Calculated properties

r2SCAN-D4/SMD//B3LYP-D4 run on aqueous cleavage of the Si-O bond of Si(OH)2-O in the ring Si(OH)2O(SiH2O)4 (a cluster model of SiO2) by HF with HCl, 3 further explicit waters, etchant at 1 mol/L, its parts already together, associative path (remark: this method missed its lab check) finished: Gibbs energy barrier at 25 °C (largest rise from the reactants or any minimum reached first) = 54.7 kJ/mol, log10 of the Eyring rate per bond in s⁻¹ (25 °C, 1 mol/L of preassociated etchant) = 3.2
ωB97M-V/SMD//B3LYP-D4 run on aqueous PAA/HF oxidation of the edge SiF2-Si bond on an H-terminated Si10 cage representing Si(100), 3 further explicit waters, etchant at 1 mol/L, its parts already together, multistep oxidation (remark: this method missed its lab check) finished: Gibbs energy barrier at 25 °C (largest rise from the reactants or any minimum reached first) = 57.8 kJ/mol, log10 of the Eyring rate per bond in s⁻¹ (25 °C, 1 mol/L of preassociated etchant) = 2.7
ωB97M-V/SMD//B3LYP-D4 run on Si-H bond oxidation by H2SO5 in water (SiGe cluster model SiH2(GeH3)-H), 3 further explicit waters, etchant at 1 mol/L, its parts already together, one-step oxidation (remark: this method missed its lab check; B3LYP-D4 and ωB97M-V disagree, so the saddle may be misplaced; probably too high, as this functional overestimates saddles with a long O-O bond) finished: Gibbs energy barrier at 25 °C (largest rise from the reactants or any minimum reached first) = 145.8 kJ/mol, log10 of the Eyring rate per bond in s⁻¹ (25 °C, 1 mol/L of preassociated etchant) = -12.7
PBE0-D3(BJ)/SMD//B3LYP-D4 run on aqueous cleavage of the Si-Si bond of SiF3-SiH2BH3⁻ (a cluster model of boron-doped silicon) by F⁻, 3 further explicit waters, etchant at 1 mol/L, associative path (remark: this method missed its lab check; continuum solvation is poor at so high a charge; a lower path may exist) finished: Gibbs energy barrier at 25 °C (largest rise from the reactants or any minimum reached first) = 130.3 kJ/mol, log10 of the Eyring rate per bond in s⁻¹ (25 °C, 1 mol/L of etchant) = -10.0